Simulation summary

Formula, Case, Method, Remark, Net Mo growth per cycle (300 °C) [atoms/nm²]
thermal Mo ALD on Mo(110) with MoBr4 as precursor and AlH3(N(CH3)3) as co-reactant, "doses: 10 Pa for 2 s then 100 Pa for 10 s, with 5 s purges", a mean-field microkinetic model on r²SCAN+rVV10//rev-vdW-DF2 (worse than guessing on published processes), "this model missed its lab check; some by-products' volatility is assumed; saturation is unsure, as dense layers rebuild the surface; the cycles deposit an excess of the co-reactant's metal, off the film's composition, with solid MoC favoured; the co-reactant alone keeps depositing its own metal", 25